Computed values

Calculations on tetragonal CaLaSe₂ (P4/mmm) (+1.5% biaxial strain in the (001) plane) with PBEsol+SOC yield a density of states within about 0.2 eV of the Fermi level of 0.363 states/eV per atom, a mean Fermi velocity of 6.672 10⁵ m/s, an energy relative to the unstrained cell of 6.100 meV/atom and a mean in-plane stress, positive in tension of 2.371 GPa.
Calculations on tetragonal Ni₄Ag (I4/m) with r2SCAN yield a density of states within about 0.2 eV of the Fermi level of 1.065 states/eV per atom, a spin polarisation near the Fermi level of -71.47 % and a largest spin moment on one atom of 0.706 μB.
Calculations on Co5Ge (P-3m1) with HSE06 yield a density of states within about 0.2 eV of the Fermi level of 0.404 states/eV per atom, a spin polarisation near the Fermi level of -47.52 % and a largest spin moment on one atom of 2.236 μB.
Calculations on TiNi6Pb (P4/mmm) (on the lattice of TiNi6Ge) with WC yield a density of states within about 0.2 eV of the Fermi level of 0.389 states/eV per atom.
Calculations on D019 MoCo₃ (+1% biaxial strain in the (0001) plane) with mBEEF yield a density of states within about 0.2 eV of the Fermi level of 0.708 states/eV per atom, a spin polarisation near the Fermi level of 24.96 % and a largest spin moment on one atom of 0.686 μB.
Calculations on rhombohedral Nb₂VN₃ (R32) (+2.4% uniaxial strain along [1-100]) with WC yield a density of states within about 0.2 eV of the Fermi level of 0.141 states/eV per atom.
With LDA (VWN), we obtain for tetragonal CuO₂ (I4₁/amd) a density of states within about 0.2 eV of the Fermi level of 0.974 states/eV per atom.
Calculations on rhombohedral MgScS₂ (R3̄m) with LDA yield a density of states within about 0.2 eV of the Fermi level of 0.408 states/eV per atom and a mean Fermi velocity of 4.759 10⁵ m/s.
With HSE06, we obtain for tetragonal Sr₃Mg₄La (P4/mmm) (on the lattice of Ba3Mg4La) a density of states within about 0.2 eV of the Fermi level of 0.820 states/eV per atom.
Calculations on LaCu2Ga2 (P4/nmm) with HSE12 yield a density of states within about 0.2 eV of the Fermi level of 0.470 states/eV per atom.
With N12, we obtain for orthorhombic Cd₃SnSe₃Te (Amm2) a density of states within about 0.2 eV of the Fermi level of 0.163 states/eV per atom.
Calculations on hexagonal ScHfN (P6̄m2) with OFR2 yield a density of states within about 0.2 eV of the Fermi level of 0.372 states/eV per atom.
With M06-SX, we obtain for tetragonal CaAu₄In₂ (I4/mmm) (-3% biaxial strain in the (100) plane, other dimensions held) a density of states within about 0.2 eV of the Fermi level of 0.239 states/eV per atom.
With LDA, we obtain for rhombohedral Co₃Ti₂S₂ (R3̄m) (on the lattice of Co3Sn2S2) a density of states within about 0.2 eV of the Fermi level of 0.916 states/eV per atom, a spin polarisation near the Fermi level of 18.04 % and a largest spin moment on one atom of 0.337 μB.
Calculations on tetragonal Ba₂RuPbS₆ (P4/mmm) with r2SCAN yield a density of states within about 0.2 eV of the Fermi level of 0.405 states/eV per atom, a spin polarisation near the Fermi level of -50.22 % and a largest spin moment on one atom of 2.013 μB.
Calculations on beta-Nb₂C (P3̄1m) (at 3 GPa) with r2SCAN yield a density of states within about 0.2 eV of the Fermi level of 0.397 states/eV per atom.
Calculations on Hf4Co2NiPt (Pm) (at 20 GPa) with r2SCAN yield a density of states within about 0.2 eV of the Fermi level of 0.611 states/eV per atom.
With PBEsol, we obtain for Ca2TaTiO6 (R3) (on the lattice of Ca2TaPbO6) (remark: doubtful: the average over energy may be far from the value at the Fermi level itself, and can even change the other way) a density of states within about 0.2 eV of the Fermi level of 0.396 states/eV per atom.
With r2SCAN, we obtain for tetragonal Ir₂CoNiAl₄ (P4mm) a density of states within about 0.2 eV of the Fermi level of 0.250 states/eV per atom, a spin polarisation near the Fermi level of 22.10 %, a shear modulus (Hill average) of 122.0 GPa, a Young's modulus (Hill average) of 306.1 GPa, an elastic constant C11 of 358.3 GPa and an elastic constant C12 of 137.1 GPa.
With vdW-DF3-opt2, we obtain for cubic Te (Pm3̄m) (at 1.5 GPa) a density of states within about 0.2 eV of the Fermi level of 0.542 states/eV per atom and a mean Fermi velocity of 16.18 10⁵ m/s.
With PBEsol, we obtain for Sc2AgZn (Cmcm) a density of states within about 0.2 eV of the Fermi level of 0.855 states/eV per atom.
With PBEsol, we obtain for orthorhombic Mn₃Co₅ (Pmm2) (+4.5% biaxial strain in the (001) plane) (remark: doubtful) a density of states within about 0.2 eV of the Fermi level of 1.373 states/eV per atom, a spin polarisation near the Fermi level of 11.59 %, a largest spin moment on one atom of 1.328 μB, an energy relative to the unstrained cell of 62.45 meV/atom and a mean in-plane stress, positive in tension of 18.45 GPa.
Calculations on tetragonal Ta₅W₄Mo (P4/mmm) (-3% uniaxial strain along [110]) with WC yield a density of states within about 0.2 eV of the Fermi level of 0.649 states/eV per atom.
With LDA, we obtain for MAX-phase Zr₂InN a density of states within about 0.2 eV of the Fermi level of 0.406 states/eV per atom.
With HSE06+D3(BJ), we obtain for ZrTiVTe6 (Cm) (remark: not the ground state) a density of states within about 0.2 eV of the Fermi level of 0.183 states/eV per atom, a spin polarisation near the Fermi level of 3.57 % and a largest spin moment on one atom of 1.931 μB.
With OFR2, we obtain for tetragonal V₈Re (I4/mmm) a density of states within about 0.2 eV of the Fermi level of 1.346 states/eV per atom.
Calculations on orthorhombic Mg₂Pt₄B (Cmmm) (-3% biaxial strain in the (001) plane, other dimensions held) with MS-PBEl yield a density of states within about 0.2 eV of the Fermi level of 0.291 states/eV per atom.
Calculations on In2Al2SbAs3 (Cmmm) with r2SCAN yield a density of states within about 0.2 eV of the Fermi level of 0.435 states/eV per atom.
With LDA, we obtain for monoclinic HfZrI₄Cl₂ (C2) (remark: doubtful) a density of states within about 0.2 eV of the Fermi level of 0.484 states/eV per atom.
With LDA, we obtain for orthorhombic HfSn₂ (Cmcm) (+1.5% shear strain between [001] and [010]) a density of states within about 0.2 eV of the Fermi level of 0.383 states/eV per atom.
With optPBE-vdW, we obtain for trigonal Nb₂VSe₄Te₂ (P3m1) a density of states within about 0.2 eV of the Fermi level of 0.866 states/eV per atom, a spin polarisation near the Fermi level of 1.89 % and a largest spin moment on one atom of 0.889 μB.
With r2SCAN, we obtain for orthorhombic TaAu₂Pd (Pmmn) a density of states within about 0.2 eV of the Fermi level of 0.514 states/eV per atom.